r²SCAN on r²SCAN+rVV10 geometries predicts that reacted O2 (split into 2 × O (on Si)) on pristine NiSi(010) in the Pnma setting with b as the smallest lattice parameter (areal coverage of 0.89 per square nanometer) (remark: the thin slab distorts; the surface is metastable, as it has a lower form; other products may be lower) has a work function with the adsorbate of 5.05 eV.